Simulation summary

orthorhombic In$_{2}$PdZr (010) surface [Cmcm], slab thickness = 10.4 Å
functional: HSE
vacuum work function: 3.87 eV

tetragonal Sc$_{5}$Si$_{3}$ (101) surface [I4/mcm], slab thickness = 4.8 Å
functional: HSE
vacuum work function: 3.38 eV